Q: What does r2SCAN meta-GGA give for Sr4Mg3Al (P4/mmm)?
A: The dip position in the reflection spectrum is 670 nm and the minimum reflectance of the dip is 54 %.

Q: What does r2SCAN meta-GGA give for Ca2AuZn4Ge3 (P-4m2)?
A: The dip position in the reflection spectrum is 670 nm and the minimum reflectance of the dip is 43 %.

Task: estimate the r2SCAN meta-GGA result for ErPdCu4 (F-43m).
Answer: dip position in the reflection spectrum 550 nm and minimum reflectance of the dip 47 %

Task: estimate the r2SCAN meta-GGA result for YRh2Ir3 (P6/mmm).
Answer: dip position in the reflection spectrum 400 nm and minimum reflectance of the dip 56 %

Task: estimate the r2SCAN meta-GGA result for Ba3ZnTe2O9 (P-3m1).
Answer: dip position in the reflection spectrum 490 nm and minimum reflectance of the dip 9 %

Q: What does r2SCAN meta-GGA give for ScIrSb (Pnma)?
A: The dip position in the reflection spectrum is 620 nm and the minimum reflectance of the dip is 40 %.

Task: estimate the r2SCAN meta-GGA result for LaMg12 (I4/mmm).
Answer: dip position in the reflection spectrum 520 nm and minimum reflectance of the dip 74 %

Q: What does r2SCAN meta-GGA give for Y5NiZn4 (P4/mmm)?
A: The dip position in the reflection spectrum is 420 nm and the minimum reflectance of the dip is 44 %.